Computed values

## Cs3Ba2NpSe6 (C2/m, no. 12)
r²SCAN+rVV10 results
largest sphere-integrated spin magnetisation: 2.67 Bohr magnetons

## Y5Fe2 (C2/c, no. 15)
DFT (r2SCAN) results
largest sphere-integrated spin magnetisation: 2.46 Bohr magnetons
stabilization energy of the best altermagnetic state over the best competing magnetic state: -17 meV per magnetic atom